Calculated properties

With r2SCAN+rVV10, we obtain for an extra hydrogen atom in an interstitial position near the boundary between HfO2 (amorphous) and WSe2 (monolayer) (0.4 Å into the monolayer WSe2 from interface 2, bonded to 1 O at charge +1, bonded to 2 Hf at charge -1) (remark: one site in one model; one charge is only metastable; its depth differs with its charge; the same calculation in HSE06 missed its lab check) a thermodynamic charge transition level ε(+1/-1) relative to the valence band maximum of monolayer WSe2 of 1.54 eV and a thermodynamic charge transition level ε(0/-1) relative to the valence band maximum of monolayer WSe2 of -0.05 eV.